| compound | symmetry | case | theory | result |
|---|---|---|---|---|
| cesium uranate | I4/mmm, tetragonal | (001) biaxial strain, ε = +2.25% | PBEsol | calculated band gap 1.78 eV |
| C12F8N4O2 | C2/m, monoclinic | - | HSE06+D3(BJ) | calculated smallest direct gap 2.302 eV |